* baddeleyite-type hafnium oxide, Nb<sub>Hf</sub> defect, total magnetic moment 0 μB for q = +1 and 1 μB for q = 0: HSE06 mass-weighted displacement ΔQ between the charge states (+1/0) 1.36 amu^½ Å, largest displacement of an atom between the charge states (+1/0) 0.10 Å
* 4H-silicon carbide [P6<sub>3</sub>mc], Os<sub>Si</sub> defect, quasi-cubic Si site, spin moment 2 μB in charge state +2 and 1 μB in charge state +1: DD-r2SCAN mass-weighted displacement ΔQ between the charge states (+2/+1) 0.53 amu^½ Å, largest displacement of an atom between the charge states (+2/+1) 0.04 Å
* beta-silicon nitride, Rh<sub>Si</sub> defect, total magnetic moment 1 μB for q = -4 and 0 μB for q = -5: HISS (remark: an unsure charge correction) mass-weighted displacement ΔQ between the charge states (-4/-5) 2.72 amu^½ Å, largest displacement of an atom between the charge states (-4/-5) 0.24 Å
* α-quartz silica, Re<sub>Si</sub> defect, spin state with total moment 4 μB for defect charge -1 and 3 μB for defect charge -2, metastable form of the defect at charge -1: HSE06 mass-weighted displacement ΔQ between the charge states (-1/-2) 11.07 amu^½ Å, largest displacement of an atom between the charge states (-1/-2) 1.47 Å
* diamond cubic silicon [Fd-3m], Y<sub>Si</sub> defect, total magnetic moment 1 μB for q = 0 and 0 μB for q = -1: r2SCAN mass-weighted displacement ΔQ between the charge states (0/-1) 4.77 amu^½ Å, largest displacement of an atom between the charge states (0/-1) 0.42 Å
* wurtzite GaN [P63mc], Ga on N's site, net spin 1 μB at charge +3 and 2 μB at charge +2, in a metastable form at charge +2: r2SCAN (remark: one charge is never the lowest (negative U)) mass-weighted displacement ΔQ between the charge states (+3/+2) 10.97 amu^½ Å, largest displacement of an atom between the charge states (+3/+2) 1.21 Å
* monoclinic gallium oxide, C<sub>i</sub> defect, spin state with total moment 1 μB for defect charge +1 and 0 μB for defect charge 0, metastable form of the defect at charge +1: HSE06 (remark: one charge is never the lowest (negative U)) mass-weighted displacement ΔQ between the charge states (+1/0) 2.34 amu^½ Å, largest displacement of an atom between the charge states (+1/0) 0.18 Å
* IGZO [P2/m], H<sub>i</sub>–W<sub>In</sub>, cations ordered, In site, first shell of 6 O with mean distance 2.19 Å, m<sub>tot</sub> = 1 μB at q = +3 and 2 μB at q = +2: HSE06 (remark: the pair isn't bound at some charges) mass-weighted displacement ΔQ between the charge states (+3/+2) 1.92 amu^½ Å, largest displacement of an atom between the charge states (+3/+2) 0.09 Å
* α-alumina, Ir<sub>i</sub> defect, spin state with total moment 0 μB for defect charge +3 and 1 μB for defect charge +2, metastable form of the defect at charge +3: r2SCAN (remark: the same atoms are lower as another defect) mass-weighted displacement ΔQ between the charge states (+3/+2) 1.84 amu^½ Å, largest displacement of an atom between the charge states (+3/+2) 0.22 Å
* wurtzite aluminum nitride, Hg<sub>Al</sub> defect, total magnetic moment 1 μB for q = 0 and 0 μB for q = -1: HISS mass-weighted displacement ΔQ between the charge states (0/-1) 2.37 amu^½ Å, largest displacement of an atom between the charge states (0/-1) 0.15 Å